Simulation summary

formula  space group  theory  ρ(300 K) for 8 nm × 8 nm wire from r2SCAN [micro-ohm cm]
Cu3GeSe4  I-42m  r2SCAN meta-GGA  59.4
Sc6OsBi2  P-62m  r2SCAN meta-GGA  250.4
CaCu4Al8  I4/mmm  r2SCAN meta-GGA  26.1
Sc2ZrN3  C2/m  r2SCAN meta-GGA  28.3
Li2ThPt2  R-3m  r2SCAN meta-GGA  26.7
orthorhombic Y3Ge5  -  r2SCAN meta-GGA  84.5
alpha-ditantalum carbide  -  r2SCAN meta-GGA  38.4
Nb3Mo3Al2  R32  r2SCAN meta-GGA  134.9
SrRh2P2  I4/mmm  r2SCAN meta-GGA  45.3
Zr5N2  C2/m  r2SCAN meta-GGA  158.3
ZrBi  Cmcm  r2SCAN meta-GGA  110.5
ordered Hf0.5Zr2.5N2  C2/m  r2SCAN meta-GGA  43.2
Ti2GaGe3  Amm2  r2SCAN meta-GGA  28.7
HoNi2B  Pnma  r2SCAN meta-GGA  94.2
Hf2ZrC2  C2/m  r2SCAN meta-GGA  34.0
YHf4N4  I4/m  r2SCAN meta-GGA  40.4
LiSc2O3  Cmmm  r2SCAN meta-GGA  29.4
Ta7Mo5  P4/mmm  r2SCAN meta-GGA  17.6
AlB  R-3m  r2SCAN meta-GGA  11.2
Ta5W5Mo2  P4/mmm  r2SCAN meta-GGA  14.0
In3Te2  R-3m  r2SCAN meta-GGA  47.4
PdAu4In2  Cmmm  r2SCAN meta-GGA  27.7
ScGe2  Cmcm  r2SCAN meta-GGA  24.4
Sn4P3  R-3m  r2SCAN meta-GGA  33.8